r2SCAN molecular dynamics predicts that the recoil ejection of SiO from the surface of Si0.5Ge0.5(100)-(2×1) with one H on each dimer atom, then O added at 0.8 per nm² (kick along the outward normal to the group SiO as a whole with ligands that it shared with its neighbours, which has 3 Si-Ge and 1 O-Si bonds to the surface and whose Si lies 2.83 Å below the highest atom, 1.22 nm² cell at 0 K, one trajectory after a recoil of 10.31 eV) has a sum of the sphere-projected local magnetic moments on the SiO at 87.3 fs of 0.20 Bohr magnetons, a sum of the sphere-projected local magnetic moments on the SiO at 105.3 fs of 0.14 Bohr magnetons, a sum of the sphere-projected local magnetic moments on the SiO at 123.3 fs of 0.07 Bohr magnetons, a sum of the sphere-projected local magnetic moments on the SiO at 142.8 fs of 0.01 Bohr magnetons and a sum of the sphere-projected local magnetic moments on the SiO at 162.3 fs of 0.00 Bohr magnetons.